First-principles data

HSE06 hybrid DFT predicts that the (010) ordered Cd0.4Hg0.6S0.2Te0.8 surface in Cm (6.8 Å thick film) has a theoretical VBM–CBM gap of 1.76 eV.
HSE06 hybrid DFT predicts that Zr2Ge in P-62m has a theoretical VBM–CBM gap of 0.00 eV.
BEEF-vdW gives BiSb2Te4 in R-3m a theoretical VBM–CBM gap of 0.00 eV.
optB88-vdW gives MoW4Al in C2/m a theoretical VBM–CBM gap of 0.00 eV.
HSE06 hybrid DFT predicts that the (11-20) PtNi3Cu2Al4 surface in P3m1 (4.0 Å thick film) has a theoretical VBM–CBM gap of 0.00 eV.
HISS gives a (110) film of Cu8Sb (thickness ≈ 11 Å, Au substituted for the outermost Cu) a theoretical VBM–CBM gap of 0.00 eV.
PBEsol+DMFT predicts that the (001) surface of FeZn2 in I41/amd (5.4 Å film) has a theoretical VBM–CBM gap of 0.00 eV.
HSE06 hybrid DFT predicts that La2PdAl2 in C2/m has a theoretical VBM–CBM gap of 0.00 eV.
MS0 gives the (110) WNi2Cu surface in P4/mmm (5.6 Å thick film) a theoretical VBM–CBM gap of 0.00 eV.
HSE06 hybrid DFT gives ordered Ge1.5Si1.5N4 in Cc a theoretical VBM–CBM gap of 4.92 eV.
HSE06 hybrid DFT gives AgAuSn in F-43m a theoretical VBM–CBM gap of 0.00 eV.
HSE06 hybrid DFT gives the (010) Zr2RhAu6 surface in C2/m (5.8 Å thick film) a theoretical VBM–CBM gap of 0.00 eV.
HSE06+D3(BJ) predicts that Ta2TiPt2Se10 in Cm has a theoretical VBM–CBM gap of 0.00 eV.
DFT (PBEsol) gives AgCd2AlO4 in I-42m a theoretical VBM–CBM gap of 0.00 eV.
r2SCAN+SOC predicts that Hf2ZrCrN4 in Pmmm has a theoretical VBM–CBM gap of 0.00 eV.
HSE06 hybrid DFT predicts that the (010) PbSnSSe surface in Cm (8.5 Å thick film) has a theoretical VBM–CBM gap of 1.56 eV.
DFT (PBEsol) gives Ta2MoFe in Fm-3m a theoretical VBM–CBM gap of 0.00 eV.
HSE06 hybrid DFT predicts that TiTaW2 in Imm2 has a theoretical VBM–CBM gap of 0.00 eV.
HSE06 hybrid DFT predicts that Ca2AgPdZn in C2/c has a theoretical VBM–CBM gap of 0.00 eV.
DFT (PBEsol) gives ordered BaSrZn0.5Hg0.5Bi2 in Cm (remark: doubtful: the gap is so narrow that the bands may be crossed or inverted) a theoretical VBM–CBM gap of 0.03 eV.
SCAN predicts that the (010) surface of Sr2CaP4 in Fdd2 (4.3 Å film) has a theoretical VBM–CBM gap of 1.63 eV.
HSE06 hybrid DFT predicts that the (10-10) surface of Zn3SeTe2 in P63mc (7.2 Å film) has a theoretical VBM–CBM gap of 2.42 eV.
DFT (PBEsol) predicts that the (010) surface of GdSeO3Cl in Pnma (3.5 Å film) has a theoretical VBM–CBM gap of 2.83 eV.
HSE06 hybrid DFT predicts that the (010) surface of Ba2SrSn2Sb4 in C2/m (10.7 Å film) has a theoretical VBM–CBM gap of 0.32 eV.
OFR2 predicts that the (0001) Pd2SnSe3 surface in P-3m1 (10.0 Å thick film) has a theoretical VBM–CBM gap of 0.00 eV.
WC gives CsFe2P2 in I4/mmm a theoretical VBM–CBM gap of 0.00 eV.
HSE06 hybrid DFT gives Ga4C3 in C2/m a theoretical VBM–CBM gap of 1.09 eV.
HSE06 hybrid DFT gives HfTi2V2N5 in I4/mmm a theoretical VBM–CBM gap of 0.00 eV.
HSE06 hybrid DFT gives Ra2PdO3 in Immm a theoretical VBM–CBM gap of 1.44 eV.
HSE06 hybrid DFT predicts that PtPd5Cu6 in Cmmm has a theoretical VBM–CBM gap of 0.00 eV.
HSE06 hybrid DFT gives Sr3CaZn2 in P4/mmm a theoretical VBM–CBM gap of 0.00 eV.
r2SCAN meta-GGA predicts that a (11-20) film of Mg2LaZn2Sn2 (thickness: approx. 9 Å, indexing: ordered cell, substitution: Li for outermost Mg) has a theoretical VBM–CBM gap of 0.00 eV.